First-principles data

crystal, symmetry, case, method, result
triclinic HgAg2Br2I2, P1, -0.75% (010) biaxial strain, PBEsol+D3(BJ), theoretical lowest direct bandgap 1.153 eV
tetragonal IrYP2, I-4m2, -, PET-OMat-S (machine-learned potential), elastic modulus C44 76.62 GPa; VRH Poisson's ratio 0.312; polycrystalline longitudinal sound velocity 5.167 km/s; vt (polycrystal) 2.702 km/s; Debye characteristic temperature from elastic data 340.6 K
rhombohedral HfSc2N2, R-3m, -, r2SCAN+D3(BJ), volume 14 Å^3/atom
rhombohedral Mg2Pb2S3Se, R-3m, same cell size and shape as Pb2Cd2S3Se, DFT (PBEsol), lowest optical phonon frequency at Γ (imaginary shown as negative) 45.91 cm^-1
tetragonal CaRb2Cl2I2, I4/mmm, -, hybrid DFT (HSE06), theoretical lowest direct bandgap 5.185 eV
Sn5STe4, C2/m, -, HSE12, theoretical lowest direct bandgap 0.259 eV
hexagonal InZnTi4P2, P-6m2, -, DFT (r2SCAN), volume 17 Å^3/atom
monoclinic HgLiI3, C2/m, -, HSE06+D3(BJ), lowest optical phonon frequency at Γ (imaginary shown as negative) 19.40 cm^-1
L12 InNi3, -, -, HSE12, volume 13 Å^3/atom
MnNi7, Fm-3m, -1.5% biaxial strain in the (001) plane, r2SCAN+rVV10, volume 11 Å^3/atom
monoclinic sodium potassium niobate, Pm, -, hybrid DFT (HSE06), theoretical Eg 3.3 eV
tetragonal Ag4Ni, I4/m, -, RPA@r2SCAN, formation energy per atom 0.1 eV per atom
monoclinic Nb2SnSrO8, C2/m, -, DFT (r2SCAN), lowest optical phonon frequency at Γ (imaginary shown as negative) 66.09 cm^-1
Sr2BaBN3, P4/mmm, -, MACE-MPA-0 (machine-learned potential), elastic modulus C11 103.5 GPa; elastic modulus C12 28.90 GPa; elastic modulus C13 29.14 GPa; elastic modulus C33 141.0 GPa; elastic modulus C44 -10.25 GPa
rhombohedral Zn2CdMgS4, R3m, -3.6% [11-20] uniaxial strain, PBEsol+U, theoretical Eg 1.5 eV
hexagonal GaInCu2O4, P-6m2, -, HISS, theoretical Eg 2.7 eV
Hf2MoIn, P4/mmm, -, DFT (r2SCAN), volume 20 Å^3/atom
rhombohedral GaRu2Mn, R-3m, -, hybrid DFT (HSE06), theoretical Eg 0.0 eV
rhombohedral Cd2YPO6, R-3, -, GAM, electron effective mass m* 0.33 m0
monoclinic ZnTlNaS2, C2/m, same cell size and shape as NaTlCdS2, DFT (r2SCAN), "lowest optical phonon frequency at Γ (imaginary shown as negative) 32.66 cm^-1; orientationally averaged electronic relative permittivity εr,∞ 5.214; long-wavelength refractive index n∞ averaged over polarisation directions 2.283"
tetragonal B2PAs, P-4m2, external pressure of 16 GPa, DFT (r2SCAN), volume 12 Å^3/atom
HgCdSSe, P63mc, -, hybrid DFT (HSE06), volume 27 Å^3/atom
triclinic Pb5SnO8, P-1, -, r2SCAN+rVV10, average distance from Pb to its 3 nearest neighbors 2.203 Å
orthorhombic AgPdRhHf, Pmmm, -, DFT (PBEsol), vt (polycrystal) 2.626 km/s; Debye characteristic temperature from elastic data 348.6 K